{"compound": "In4GaNAs4(100) surface", "space_group": "I-4, #82", "system": "9.1-Å-thick slab", "method": "HSE06", "ionization energy [eV]": 5.29}